Calculated properties

We ran HSE06 on Ga substituting for Zn (next to 6 Ag and 2 Au) in AuAg5Zn6 [Cmmm] (1 in 18) and found that its mean density of states in a window of roughly ±0.4 eV centred on EF is 0.212 states/eV per atom.
When Sn₃Si₄ [C2/m] is calculated with SCAN, the mean density of states in a window of roughly ±0.4 eV centred on EF is 0.037 states/eV per atom.
We ran PBEsol on a substitutional nickel impurity at the ruthenium site (Ni_Ru) in L12 NbRu₃ (1/24 substitution) and found that its mean density of states in a window of roughly ±0.4 eV centred on EF is 1.054 states/eV per atom.
When Ta₃CN₂ [P6̄m2] is calculated with OFR2, the mean density of states in a window of roughly ±0.4 eV centred on EF is 0.385 states/eV per atom.
When FePt₆Pd [P4/mmm] is calculated with BEEF-vdW, the mean density of states in a window of roughly ±0.4 eV centred on EF is 1.074 states/eV per atom, the degree of spin polarisation around EF is -11.21 % and the maximum spin magnetic moment on a single atom is 3.220 μB.
We ran PBEsol on a neutral Ta vacancy in SrTaIr [P4/nmm] (24-atom cell) and found that its mean density of states in a window of roughly ±0.4 eV centred on EF is 0.804 states/eV per atom.
We ran HISS on Au substituting for Ni (site 3 of 4) in Ni5Sb2 [P-1] (1 in 20) (remark: doubtful: the cells may differ in a second way, such as a distortion that only some of them made, so their differences needn't come from the stated change) and found that its mean density of states in a window of roughly ±0.4 eV centred on EF is 0.419 states/eV per atom.
We ran HSE06 on the neutral hafnium vacancy (V_Hf) in HfTiMoNi [F4̄3m] (cell size N_atoms = 32) and found that its mean density of states in a window of roughly ±0.4 eV centred on EF is 0.532 states/eV per atom.
When TaSn₄S₆Se₄ [P3m1] is calculated with LDA, the mean density of states in a window of roughly ±0.4 eV centred on EF is 0.193 states/eV per atom.
When Pd₂AgSn₄ [R3̄m] is calculated with r2SCAN, the mean density of states in a window of roughly ±0.4 eV centred on EF is 0.366 states/eV per atom.
When the neutral nitrogen vacancy (Vac_N) in V₂ZnN [R3̄m] (cell size N_atoms = 28) is calculated with WC, the mean density of states in a window of roughly ±0.4 eV centred on EF is 0.689 states/eV per atom.
We ran LDA on a neutral indium-on-tellurium antisite defect (In_Te) (site 2 of 3) in Ba₂InTe₄ [P2₁/m] (cell size N_atoms = 28) (remark: doubtful) and found that its mean density of states in a window of roughly ±0.4 eV centred on EF is 0.191 states/eV per atom.